Calculated properties

Compound	System	Functional	Remark	Result
amorphous InGaZnO4 of low density (5.53 g/cm³)	O atom (bonded to 1 In and 2 Ga; to 1 In, 2 Ga and 1 Zn without the defect; 3.42 Å from the defect) at an O vacancy (charge 0; the missing O was bonded to 2 In and 1 Ga; nearest metals Ga at 1.2 Å, In at 1.8 Å, In at 2.6 Å, Ga at 3.3 Å and Zn at 3.6 Å)	r²SCAN	not checked against measurements; a learned potential made the glass; with the core hole its sign may differ	O 1s XPS binding energy shift (initial-state approximation) referenced to the mean of all O sites in the defect-free film 0.17 eV; initial-state ΔBE(O 1s) vs. the same atom without the defect -0.45 eV
dried a-SiO₂ with strained, exposed Si atoms and 1.4 free OH groups per nm²	O atom (in C3H5O2; bonded to C) of reacted EtCOOH (split into C3H5O2 (on Si) and H (on O)), surface coverage 0.69 nm⁻²	r2SCAN on r2SCAN+rVV10 geometries	one small patch, and a learned potential made the glass; the surface is metastable, as it has a lower form; other products may be lower	ground-state q_Bader(O) -1.20 e; q_Bader(O) with the core hole (hole charge included) -0.67 e; extra electrons in the adsorbate's Bader volumes with the core hole relative to the ground state (overestimate of charge transfer) 0.09